DFT results

Bi₃O₄Br in P4/mmm / LAK / median optical transition energy E_med: 6.406 eV
α-sodium metaaluminate / DFT (r2SCAN) / median optical transition energy E_med: 13.29 eV
Be₄TeO₃ in Amm2 / hybrid DFT (HSE06) / median optical transition energy E_med: 7.395 eV
KBC in P63/mmc / TM / median optical transition energy E_med: 2.144 eV
BeTe in P42/mnm / SOGGA11-X / median optical transition energy E_med: 7.688 eV
SnSe2 in Fd-3m / rVV10 / median optical transition energy E_med: 3.384 eV / ΔE vs. 1T structure: 14.31 meV atom⁻¹
Rb₂CsIrO₆ in Fm-3m / MS0 / median optical transition energy E_med: 2.058 eV
BaHgF₄ in P4/mmm / DFT (r2SCAN) / median optical transition energy E_med: 11.75 eV